{"formula": "fcc Au(110) on top of perovskite GdScO₃(001)", "xc": "r2SCAN+rVV10 with HSE06 band edges", "remark": "this method failed a lab check: a barrier's change between two metals on one substrate; 4f levels left out", "Schottky barrier Φn [eV]": 4.34, "Schottky barrier Φp [eV]": 1.94}
{"formula": "P63/mmc Cd(0001) on R3m GeTe(11-20)", "xc": "r2SCAN+rVV10 with HSE06 band edges", "remark": "this method failed a lab check: a barrier's change between two metals on one substrate", "Schottky barrier Φn [eV]": 0.327}
{"formula": "Fm-3m Pd(110) on C2/m In2Ge2O7(110)", "xc": "r2SCAN+rVV10 with HSE06 band edges", "remark": "this method failed a lab check: a barrier's change between two metals on one substrate", "Schottky barrier Φn [eV]": 0.583, "Schottky barrier Φp [eV]": 3.29}
{"formula": "orthorhombic PtSi(011) on top of trigonal B₂O₃(01-11)", "xc": "r2SCAN+rVV10 with HSE06 band edges", "remark": "this method failed a lab check: a barrier's change between two metals on one substrate", "Schottky barrier Φn [eV]": 2.94, "Schottky barrier Φp [eV]": 5.57}